DFT results

Hf3Os2AuBi [I4/mmm], (001) surface, slab: large | r2SCAN | DFT-r2SCAN adsorption energy of atomic hydrogen 0.23 eV